| Compound | Space group | Theory | Result |
|---|---|---|---|
| C<sub>27</sub>H<sub>28</sub>AsI<sub>2</sub>PPd | P1 | r2SCAN+rVV10 | nearest neighbours (C–H) 1.08 Å; nearest neighbours (C–C) 1.35 Å; nearest neighbours (C–P) 1.82 Å; nearest neighbours (C–As) 1.92 Å; nearest neighbours (Pd–P) 2.29 Å; nearest neighbours (Pd–I) 2.66 Å |
| MnNi<sub>4</sub>Pt | F-43m | r²SCAN | nearest neighbours (Ni–Ni) 2.32 Å; nearest neighbours (Ni–Pt) 2.73 Å; nearest neighbours (Mn–Ni) 2.74 Å |
| Pd<sub>8</sub>Sn<sub>2</sub>S | Immm | r²SCAN | nearest neighbours (Pd–S) 2.30 Å; nearest neighbours (Pd–Pd) 2.76 Å; nearest neighbours (Pd–Sn) 2.76 Å |
| LiCuZn<sub>6</sub> | Pmm2 | r²SCAN | nearest neighbours (Cu–Zn) 2.60 Å; nearest neighbours (Zn–Zn) 2.63 Å; nearest neighbours (Li–Zn) 2.64 Å |
| YMg<sub>5</sub>Pt | Cmcm | r²SCAN | nearest neighbours (Mg–Pt) 2.69 Å; nearest neighbours (Y–Pt) 2.92 Å; nearest neighbours (Mg–Mg) 3.00 Å |
| LiSeH | Ama2 | r²SCAN | nearest neighbours (H–Se) 1.47 Å; nearest neighbours (Li–Se) 2.62 Å |
| Zr<sub>2</sub>Co<sub>3</sub>Si | P6<sub>3</sub>/mmc | r²SCAN | nearest neighbours (Co–Si) 2.38 Å; nearest neighbours (Zr–Co) 2.75 Å |
| KTl2CeOF5 | I4mm | r²SCAN | nearest neighbours (Ce–O) 1.92 Å; nearest neighbours (Ce–F) 2.26 Å; nearest neighbours (K–F) 2.51 Å; nearest neighbours (Tl–F) 2.84 Å |
| RbSrGaF6 | P312 | r²SCAN | nearest neighbours (Ga–F) 1.90 Å; nearest neighbours (Sr–F) 2.41 Å; nearest neighbours (Rb–F) 2.84 Å |
| SbSe | P-3m1 | r2SCAN+rVV10 | nearest neighbours (Sb–Se) 2.80 Å; nearest neighbours (Sb–Sb) 2.85 Å |
| Dy<sub>3</sub>BiO<sub>7</sub> | Cmcm | r²SCAN | nearest neighbours (Bi–O) 2.07 Å; nearest neighbours (Dy–O) 2.22 Å |
| Tl3AmS3 | P21/m | r2SCAN+rVV10 | nearest neighbours (Am–S) 2.77 Å; nearest neighbours (Tl–S) 2.91 Å |
| FePdP<sub>6</sub> | C2/m | r²SCAN | nearest neighbours (Fe–P) 2.21 Å; nearest neighbours (P–P) 2.24 Å; nearest neighbours (Pd–P) 2.35 Å |
| Pr<sub>2</sub>MgNi<sub>2</sub> | P4/mbm | r²SCAN | nearest neighbours (Ni–Ni) 2.46 Å; nearest neighbours (Pr–Ni) 2.95 Å; nearest neighbours (Mg–Ni) 3.03 Å |
| PrCr<sub>2</sub>Si<sub>2</sub>C | P4/mmm | r²SCAN | nearest neighbours (Cr–C) 2.00 Å; nearest neighbours (Si–Si) 2.49 Å; nearest neighbours (Pr–C) 2.76 Å |
| YbIrO3 | Cmcm | r²SCAN | nearest neighbours (Ir–O) 2.01 Å; nearest neighbours (Yb–O) 2.23 Å |
| Ca<sub>3</sub>PdZn<sub>3</sub> | C2/m | r²SCAN | nearest neighbours (Zn–Zn) 2.53 Å; nearest neighbours (Pd–Zn) 2.56 Å; nearest neighbours (Ca–Zn) 3.05 Å |
| Ba<sub>16</sub>Re<sub>6</sub>O<sub>37</sub> | C2/m | r²SCAN | nearest neighbours (Re–O) 1.81 Å; nearest neighbours (Ba–O) 2.47 Å |
| YRh<sub>3</sub>Ge<sub>2</sub> | P6<sub>3</sub>/mmc | r²SCAN | nearest neighbours (Rh–Ge) 2.50 Å; nearest neighbours (Y–Rh) 2.97 Å |
| Sr<sub>2</sub>SnN | Cmcm | r2SCAN+rVV10 | nearest neighbours (Sr–N) 2.54 Å; nearest neighbours (Sn–Sn) 3.08 Å |
| Ca4Au3Ga | Pmm2 | r²SCAN | nearest neighbours (Au–Ga) 2.74 Å; nearest neighbours (Au–Au) 2.88 Å; nearest neighbours (Ca–Au) 3.06 Å |
| TiFe2Pt9 | P4/mmm | r²SCAN | nearest neighbours (Fe–Pt) 2.72 Å; nearest neighbours (Pt–Pt) 2.75 Å; nearest neighbours (Ti–Pt) 2.75 Å |
| Ca2Rh3PdAs4 | P-4m2 | r²SCAN | nearest neighbours (Rh–As) 2.42 Å; nearest neighbours (Pd–As) 2.53 Å; nearest neighbours (Ca–As) 3.21 Å |
| Zr<sub>6</sub>PtIn | Pm-3 | r²SCAN | nearest neighbours (Zr–Zr) 2.68 Å; nearest neighbours (Zr–Pt) 3.07 Å; nearest neighbours (Zr–In) 3.11 Å |
| Cs2UNp2Se6 | C2/m | r2SCAN+rVV10 | nearest neighbours (U–Se) 2.86 Å; nearest neighbours (Np–Se) 2.93 Å; nearest neighbours (Cs–Se) 3.61 Å |
| CsIn2PuI6 | P1 | r2SCAN+U | nearest neighbours (Pu–I) 3.10 Å; nearest neighbours (In–I) 3.33 Å; nearest neighbours (Cs–I) 3.81 Å |
| Zn<sub>6</sub>InGa<sub>8</sub> | R-3 | r²SCAN | nearest neighbours (Zn–Ga) 2.61 Å; nearest neighbours (In–Ga) 2.93 Å |
| Ti5Fe4Ag | P4/mmm | r²SCAN | nearest neighbours (Ti–Fe) 2.53 Å; nearest neighbours (Ti–Ag) 2.90 Å |
| Rh5ZnB2 | Immm, No. 71 | r²SCAN | nearest neighbours (Rh–B) 2.12 Å; nearest neighbours (Rh–Zn) 2.74 Å |
| Ca2AuZnSn2 | P-6m2, No. 187 | r²SCAN | nearest neighbours (Au–Sn) 2.68 Å; nearest neighbours (Zn–Sn) 2.68 Å; nearest neighbours (Ca–Au) 3.31 Å |
| Y<sub>2</sub>MnCo | Amm2 | r²SCAN | nearest neighbours (Mn–Co) 2.41 Å; nearest neighbours (Y–Co) 2.90 Å |
| K<sub>4</sub>P<sub>4</sub>O<sub>12</sub>·2H<sub>2</sub>O | P-1 | r²SCAN | nearest neighbours (H–O) 0.98 Å; nearest neighbours (P–O) 1.48 Å; nearest neighbours (K–O) 2.67 Å |